Calculated properties

According to r²SCAN, Al<sub>2</sub>CO (space group Pna2<sub>1</sub>, No. 33) has a volume of 11 Å³ per atom.

According to HSE06, the Ni 2p3/2 photoelectron line of TiNiTe<sub>2</sub> (space group Pmna, No. 53) has a binding energy from the Fermi level of 850.38 eV.

At the r²SCAN level, NiCN2 (space group P63/mmc) shows a mean phonon frequency (Ni) of 207 cm-1, a mean phonon frequency (C) of 862 cm-1 and a mean phonon frequency (N) of 601 cm-1.

According to r²SCAN, Nd<sub>4</sub>Na<sub>5</sub>Si<sub>4</sub>O<sub>16</sub>F (space group I-4, No. 82) has a largest longitudinal e of 0.13 C/m², a largest longitudinal d of 1.7 pC/N, a largest shear d of 7.0 pC/N, a size of hydrostatic d of 0.0 pC/N, a largest longitudinal g of 15.6 mV m/N and a largest thickness coupling k2 of 0.1 %.